Computed values

| Crystal | Space group | Case | Functional | Remark | Work function [eV] |
|---|---|---|---|---|---|
| (112̄0)-oriented Ti₂CAs surface | R3̄m | film 9.5 angstroms in thickness | HSE06 hybrid DFT | - | 4.27 |
| (100)-oriented Y₃Pd surface | Pnma | film 3.5 angstroms in thickness | DFT-LDA | - | 2.04 |
| (001)-oriented CaAg₄P₂ surface | P4₂/mnm | film 8.2 angstroms in thickness | v2-sregTM | doubtful | 4.74 |
| Zr₄GaSi | - | slab cut parallel to the (101) plane, thickness t ≈ 8 Å (ordered-cell indices), Sn substitution at the outermost Ga sites | HSE06 hybrid DFT | - | 3.47 |